First-principles data

- fluorine-on-oxygen substitutional defect in InGaZnO4 (amorphous, 3 K/ps cooling), O site with Ga–O = 1.87 Å, Zn–O = 2.06 Å and In–O = 2.12 Å before defect formation: HISS (remark: a learned potential made the glass; not checked against measurements; one site in one model; includes a lasting rearrangement of the glass) transition level below conduction band (+1/-1) -0.56 eV